According to HSE06, a vacancy of Si in diamond cubic Si (Fd-3m) (charge +1, spin 1/2, about D2d symmetry, nucleus: Si with 4 Si at 2.35 to 2.41 Å, 3.95 Å from the atom with the most spin, mean of 4 alike) (remark: the ground state is unsure; may not be the lowest state of this charge; not fully relaxed; not the lowest state that a search found; the isotropic part lacks core polarization) has a smallest-magnitude principal value of the ²⁹Si hyperfine tensor of -3.65 MHz, a ²⁹Si A-tensor principal component of second-largest magnitude of -4.05 MHz and a largest-magnitude principal value of the ²⁹Si hyperfine tensor of -6.23 MHz.

According to HSE06, F on C's site next to interstitial F in 4H-SiC (P63mc) (4H polytype, charge +1, spin 1/2, on the quasi-cubic site of C, about C1 symmetry, nucleus: Si with 1 F at 1.76 Å and 3 C at 1.83 to 1.85 Å, 3.64 Å from the atom with the most spin) (remark: probably depends on the cell's size; the isotropic part lacks core polarization) has a smallest-magnitude principal value of the ²⁹Si hyperfine tensor of -12.3 MHz, a ²⁹Si A-tensor principal component of second-largest magnitude of -12.7 MHz and a largest-magnitude principal value of the ²⁹Si hyperfine tensor of -49.7 MHz.

According to HSE06, the point defect As_N in β-trisilicon tetranitride (charge -3, spin 1/2, on the N site with 3 Si at a mean 1.74 Å, about C1 symmetry, nucleus: Si with 4 N at 1.75 to 1.79 Å, 2.63 Å from the atom with the most spin) (remark: this charge is never the stable one; the isotropic part lacks core polarization) has a smallest-magnitude principal value of the ²⁹Si hyperfine tensor of -17.1 MHz, a ²⁹Si A-tensor principal component of second-largest magnitude of -17.6 MHz and a largest-magnitude principal value of the ²⁹Si hyperfine tensor of -26.2 MHz.